Calculated properties

* rhombohedral RuTlF6 [No. 166]: PBEsol calculated VBM–CBM gap 0.81 eV